DFT results

1. a free-standing (001) film of 2 cation layers cut from antipolar orthorhombic (Pbca) Hf0.5Zr0.5O2, indexed on a 10.0 × 5.2 × 5.1 Å cell, Hf and Zr in alternate planes, bare: HSE06 on r²SCAN+rVV10 geometries (remark: not checked against measurements; the film left that phase as it relaxed, and what it became depends on the search; the k-mesh can miss a band edge) E_vac − E_VBM averaged over both surfaces 8.87 eV, χ (mean of both faces) 2.64 eV, calculated E_gap (counting any surface states) 6.2 eV